1. a-Ga2O3, S replacing Ga: HSE06 (remark: this method failed its lab check; a learned potential made the glass) σ[ε(+2/+1)] over sites, level referenced to the VBM 0.22 eV, σ[ε(+3/+1)] over sites, level referenced to the VBM 0.15 eV
2. amorphous Si3N4, Ir on Si's site: HSE06 (remark: this method failed its lab check in oxides; a learned potential made the glass) σ[ε(+1/0)] over sites, level referenced to the VBM 0.24 eV, σ[ε(0/-1)] over sites, level referenced to the VBM 0.17 eV, σ[ε(-1/-2)] over sites, level referenced to the VBM 0.58 eV, σ[ε(-2/-3)] over sites, level referenced to the VBM 0.66 eV, σ[ε(-1/-3)] over sites, level referenced to the VBM 0.36 eV
3. a-Ta2O5, interstitial Cu: HSE06 (remark: this method failed its lab check; a learned potential made the glass; the carrier often lies away from the defect) σ[ε(+1/0)] over sites, level referenced to the VBM 0.14 eV, σ[ε(0/-1)] over sites, level referenced to the VBM 0.22 eV, σ[ε(+1/-1)] over sites, level referenced to the VBM 0.12 eV
4. amorphous HfAl2O5, Ba on Al's site: HSE06 (remark: this method failed its lab check; a learned potential made the glass) σ[ε(0/-1)] over sites, level referenced to the VBM 0.29 eV